First-principles data

Crystal; Symmetry; Case; Theory; Remark; Result
NiCo3; No. 221; under 1.5 GPa pressure; r2SCAN; -; lowest ω_opt(Γ) (< 0 if imaginary) 189.7 cm⁻¹
ZnBr3; No. 5; -; HSE06; -; lowest ω_opt(Γ) (< 0 if imaginary) 25.26 cm⁻¹
chromium(IV) oxide; No. 225; lattice parameters set to WO2 values; GAM; -; lowest ω_opt(Γ) (< 0 if imaginary) 225.9 cm⁻¹
PdNb2; No. 69; biaxially strained by +0.5% in the (100) plane; r2SCAN; -; lowest ω_opt(Γ) (< 0 if imaginary) 79.30 cm⁻¹
Cd5SSe3Te; R3m; -1.2% uniaxial strain along [11-20]; Stillinger-Weber (force field); -; lowest ω_opt(Γ) (< 0 if imaginary) 37.92 cm⁻¹
PH2F3; No. 63; under 2 GPa pressure; PBEsol+D3; -; lowest ω_opt(Γ) (< 0 if imaginary) -29.93 cm⁻¹
AgCdZr4; No. 123; -; HSE06; -; lowest ω_opt(Γ) (< 0 if imaginary) 81.56 cm⁻¹
MoWS3Se; No. 156; +1.2% uniaxial deformation along [0001]; GFN1-xTB (tight binding); doubtful: it relaxed to a cell whose proportions differ from the given one's by over 8%; lowest ω_opt(Γ) (< 0 if imaginary) 21.31 cm⁻¹
CdMg2CaO4; No. 65; (001) in-plane biaxial strain of +3%, no out-of-plane cell relaxation; PBEsol; doubtful: two programs disagree under PBEsol; lowest ω_opt(Γ) (< 0 if imaginary) -83.82 cm⁻¹
Al5CoLa; No. 123; under 4.5 GPa pressure; PBEsol; -; lowest ω_opt(Γ) (< 0 if imaginary) 150.0 cm⁻¹
PbNiRhCd; No. 216; -; HSE06; -; lowest ω_opt(Γ) (< 0 if imaginary) 87.10 cm⁻¹
Sb2AsS2; No. 12; under 2 GPa pressure; rVV10; -; lowest ω_opt(Γ) (< 0 if imaginary) 33.47 cm⁻¹
BiMgO3; No. 148; -; HSE06; -; lowest ω_opt(Γ) (< 0 if imaginary) 99.08 cm⁻¹
Lu; P63/mmc; +3% biaxial strain in the (11-20) plane; SG4; -; lowest ω_opt(Γ) (< 0 if imaginary) 67.22 cm⁻¹
VTiTa2Si4; No. 25; -; PBEsol; -; lowest ω_opt(Γ) (< 0 if imaginary) 108.7 cm⁻¹
Al3PtCo2; No. 123; -; HSE06; -; lowest ω_opt(Γ) (< 0 if imaginary) 76.86 cm⁻¹
Al2GaYN4; No. 25; -; GAM; -; "lowest ω_opt(Γ) (< 0 if imaginary) 130.5 cm⁻¹; ⟨ε_∞⟩ 5.677; polarization-averaged long-wavelength refractive index 2.383"
ordered Ba0.5Ca0.5N2; No. 5; (001) in-plane biaxial strain of -3%, no out-of-plane cell relaxation; HSE06; doubtful: the k-mesh, or the interpolation on it, may be too coarse; lowest ω_opt(Γ) (< 0 if imaginary) 134.7 cm⁻¹
AlRh2Cd; No. 225; -; PBEsol; -; lowest ω_opt(Γ) (< 0 if imaginary) 176.7 cm⁻¹
Pd5Rh; No. 123; (100) in-plane biaxial strain of -3%, no out-of-plane cell relaxation; PET-OMat-S (machine-learned potential); -; lowest ω_opt(Γ) (< 0 if imaginary) 77.11 cm⁻¹
InAgGeSe4; No. 82; +1.5% uniaxial deformation along [001]; HSE06; -; lowest ω_opt(Γ) (< 0 if imaginary) 47.23 cm⁻¹
ordered In0.5Al0.5Sb; No. 156; biaxially strained by -0.75% in the (0001) plane; r2SCAN; -; "lowest ω_opt(Γ) (< 0 if imaginary) 40.04 cm⁻¹; lattice thermal conductivity at room temperature, averaged over x, y and z 16.84 W/(m K); 300 K lattice thermal conductivity (LTC) transverse to the c axis 18.41 W/(m K); c-axis lattice thermal conductivity at room temperature 13.70 W/(m K); average κ_L at room temperature (isotopically pure) 17.02 W/(m K)"
TaAl2C3; No. 164; biaxially strained by +1% in the (10-10) plane; MACE-MPA-0 (machine-learned potential); -; lowest ω_opt(Γ) (< 0 if imaginary) 69.11 cm⁻¹
AgCuTe4O10; No. 2; -; r2SCAN+D3(BJ); -; lowest ω_opt(Γ) (< 0 if imaginary) 56.62 cm⁻¹